Calculated properties

[r2SCAN+rVV10//rev-vdW-DF2] reaction H2* → 2 H* on Al/Ni-terminated NiAl(110) precovered with 7.5 I per nm², supercell area of 0.94 nm² (remark: not checked against measurements): energy change of the surface reaction, each species adsorbed on its own = -0.16 eV
[PBE0-D3(BJ) on r2SCAN+rVV10 geometries] a-La2Si2O7, reaction Si-O + HCl → Si-Cl + H-O of one molecule with one Si-O bond, single site picked for low TS energy, d(Si–O) = 1.61 Å, attacked Si coordination 4 O, leaving O coordination 1 Si + 2 La, angles to the bond at that O = 99°, 109° (remark: the same calculation in r2SCAN+rVV10 missed its lab check on reaction energies; a learned potential made the glass; other bonds change too; the search is unsure in glasses with a metal; the molecule falls apart with no barrier; the attacked bond doesn't fully break; includes a lasting rearrangement of the glass): reaction energy ΔE referenced to the isolated molecule and the bare glass, negative if favorable = -0.15 eV
[rev-vdW-DF2] the reaction CH2CCH* → CHCCH* + H* on Hf/N-terminated HfN(100) (remark: not checked against measurements): energy change of the surface reaction, each species adsorbed on its own = 0.26 eV
[r2SCAN+rVV10//rev-vdW-DF2] reaction AlH(acac)* → Al(acac)* + H* on Al-terminated Ni2Al3(10-11), acac: acetylacetonate (remark: this method puts whole depositions too far uphill): energy change of the surface reaction, each species adsorbed on its own = 0.41 eV
[optB88-vdW//rev-vdW-DF2] Al(CH3)3Cl(a) → Al(CH3)2Cl(a) + CH3(a) on the nickel (111) surface (remark: this method puts whole depositions too far uphill; a bond is so stretched that an adsorbate may be little more than its pieces; a pose with a barely broken bond is lower): energy change of the surface reaction, each species adsorbed on its own = -0.31 eV
[r2SCAN+rVV10//rev-vdW-DF2] elementary step CH3CCHCCH3* → CH3CCHCCH2* + H* on the Al/Cu-terminated θ-CuAl2(101) surface (remark: not checked against measurements; the surface itself rearranges): energy change of the surface reaction, each species adsorbed on its own = -0.24 eV
[RPBE//r2SCAN+rVV10] otherwise clean InP(110) surface, reaction AsH2* → AsH* + H* (decomposition of an adsorbed fragment; the group's H moves to a surface P atom that is three or more bonds from its site) at two bonded surface atoms (In-AsH2 and P-H), 1.47 nm² supercell (remark: not checked against measurements): net energy change on reaction, ΔE = 0.59 eV
[RPBE//rev-vdW-DF2] reaction Al(CH3CH(CH2)CH3)I* → AlI* + CH3CH(CH2)CH3* on Al/Cu-terminated η2-CuAl(001) (axes b < c < a) (remark: this method puts whole depositions too far uphill): energy change of the surface reaction, each species adsorbed on its own = -0.02 eV
[rev-vdW-DF2] splitting of surface-bound AlH2(Me-amd) into AlH2 and Me-amd adsorbates on the (111) face of copper, Me-amd: N,N'-dimethylacetamidinate (remark: this method puts whole depositions too far uphill): energy change of the surface reaction, each species adsorbed on its own = 0.59 eV
[optB88-vdW//rev-vdW-DF2] CH3CH2OH(ad) → CH2CH2OH(ad) + H(ad) on Cp/Ru(0001) (Cp precoverage 1.9 × 10¹⁴ cm⁻²), supercell area of 1.59 nm² (remark: not checked against measurements): energy change of the surface reaction, each species adsorbed on its own = -0.06 eV
[RPBE//rev-vdW-DF2] elementary step SiH3Cl* → SiH2Cl* + H* on NbSi2(10-12) (Si termination) with CH3O pre-adsorbed at 7.8 per nm², supercell area of 1.53 nm² (remark: not checked against measurements; the surface itself rearranges; an adsorbed state may be short-lived; it may split as it lands): energy change of the surface reaction, each species adsorbed on its own = 1.02 eV
[optB88-vdW//rev-vdW-DF2] reaction IrCp(CO)2* → Ir(CO)2* + (Cp)* on Ir(100) (remark: this method puts whole depositions too far uphill; an adsorbate's ring lies on the surface, and has nearly left its metal): energy change of the surface reaction, each species adsorbed on its own = -0.70 eV
[rev-vdW-DF2 on r2SCAN+rVV10 geometries] a-GeSe, reaction Ge-Se + HCl → Ge-Cl + H-Se of one molecule with one Ge-Se bond, at one 2.48 Å bond picked for a low product, with the attacked Ge bonded to 2 Se and 2 Ge, and the leaving Se to 2 Ge at an angle of 86° to the bond (remark: the same calculation in r2SCAN+rVV10 missed its lab check on reaction energies; a learned potential made the glass; other bonds change too; the molecule splits at another bond first): reaction energy ΔE referenced to the isolated molecule and the bare glass, negative if favorable = -0.05 eV
[r2SCAN+rVV10] low-cristobalite SiO2(101) carrying 4.9 single (Q³) SiOH groups per 100 Å², reaction O-Zr(NEtMe)3* + H → O-Zr(NEtMe)2(NMeCHMe)* + H2 (hydrogen abstraction by a radical; following O-H* + Zr(NEtMe)4 → O-Zr(NEtMe)3* + HNEtMe; the grafted Zr is bonded to one O and one OH of the surface), cell area 1.63 nm² (remark: not checked against measurements): final-state energy with the by-product desorbed, referenced to the isolated reactants = -0.82 eV, ΔE_rxn from separated reactants to products still adsorbed on the surface = -0.85 eV, desorption energy of the gaseous byproduct = 0.03 eV
[r2SCAN+rVV10//rev-vdW-DF2] CH3CO* dissociation to CH3C* + O* at the (100) surface of rhodium (remark: not checked against measurements): energy change of the surface reaction, each species adsorbed on its own = -0.13 eV
[rev-vdW-DF2//r2SCAN+rVV10] otherwise clean 2×2 adatom reconstruction of Ge(111), reaction Br* + H* → HBr(g) (recombinative desorption) at an adatom and the nearest rest atom (Ge-Br and Ge-H), 1.66 nm² supercell (remark: not checked against measurements): ΔE to the non-interacting products (reaction energy) = 1.32 eV